Crystal; Space group; Theory; Calculated Eg^dir [eV]; Bandgap calculated with spin–orbit coupling (SOC) [eV]
C3H12N12O2; P-1, triclinic; HSE06 hybrid DFT; 4.55; 4.53